First-principles data

Crystal	Space group	Case	Theory	Calculated energy gap [eV]
Ir2Ni	P-3m1	+1% uniaxial strain along [11-20]	HISS	0.00